{"compound": "ZnAl", "space_group": "R-3m", "system": "(0001)-oriented surface, sites: 1", "method": "RPA, on RPBE's structures", "adsorption energy of Cl in the RPA [eV]": -0.75}